Calculated properties

[r²SCAN] OsAl in Pm-3m, Sc migration by the vacancy mechanism, on Al's site, paired with a vacancy of Al: Bader atomic charge of scandium in the transition-state configuration = 1.53 e, local magnetic moment on Sc in the transition state = 0 μB, relaxation volume at the saddle point = 7.5 Å3, shortest Sc–Os separation in the transition-state geometry = 2.67 Å, shortest Sc–Al separation in the transition-state geometry = 2.97 Å
[r²SCAN] 4H-SiC, nearest-neighbor Sc_Si–As_Si pair, 4H polytype, charge 0, on the Si site with 4 C at 1.89 to 1.90 Å and the Si site with 4 C at 1.88 to 1.89 Å, atom: Sc with 4 C at 2.10 to 2.17 Å, part of the defect: ground-state Bader charge of Sc = 1.71 e